First-principles data

crystal  space group  case  method  remark  result
hexagonal CrVS$_{4}$  P$\bar{6}$m2, hexagonal  +1.5% biaxial strain in the (0001) plane, other dimensions held  r2SCAN+rVV10  doubtful: the run may have ended in a false, metastable or unconverged electronic or spin state  magnetic moment 0.47 μ_B/atom
monoclinic ScGa$_{2}$AlO$_{6}$  Cm, monoclinic  -  PBE  -  electron band mass 0.35 m_0
WMo3O12  -  sheet, -2% biaxial strain in its plane  r2SCAN  -  harmonic average of the effective mass of holes over crystal directions 1.140 m_0; average in-plane stress (tensile positive) -4.660 N/m
tetragonal Mg$_{2}$CoRhNi$_{4}$C$_{2}$  I4/mmm, tetragonal  -  PET-OMat-S (machine-learned potential)  -  average volume per atom 11.4 Å^3/atom
monoclinic MoCrO$_{5}$S  Pm, monoclinic  -  LDA  doubtful: it relaxed to a cell whose proportions differ from the given one's by over 8%  average volume per atom 15.4 Å^3/atom
Sr4AuInN2  Amm2  +2.4% uniaxial strain along [100]  PBEsol  -  D(E) averaged from about 0.2 eV below to about 0.2 eV above E$_{F}$ 0.257 states/eV per atom; strain energy per atom 3.441 meV per atom; uniaxial stress (tension positive) 1.938 GPa
Cs2PtI6  Fm-3m  +1.6% biaxial strain in the (111) plane  r2SCAN+rVV10  -  electron band mass 0.37 m_0
CuCoPtNi  Pmmm  -1.5% biaxial strain in the (100) plane  LDA  -  maximum first-shell Ni–neighbour separation r$_{max}$ 2.541 Å; out-of-plane strain normal to (100) 1.838 %
tetragonal CuCo$_{3}$  P4/mmm, tetragonal  -  MACE-MPA-0 (machine-learned potential)  without LO-TO splitting  highest-frequency Γ mode without LO–TO splitting 240 cm^-1
trigonal ZrSnTe$_{4}$  P$\bar{3}$m1, trigonal  -  PBE+D3(BJ)  -  D(E) averaged from about 0.2 eV below to about 0.2 eV above E$_{F}$ 0.365 states/eV per atom
monoclinic ordered TiVSi$_{1.5}$Ge$_{0.5}$  Pm, monoclinic  +2.4% uniaxial strain along [100], other dimensions held  MACE-MPA-0 (machine-learned potential)  -  strain energy per atom 7.043 meV per atom; uniaxial stress (tension positive) 6.351 GPa
zinc aluminate spinel  -  -  LDA  -  calculated band-gap energy 4.22 eV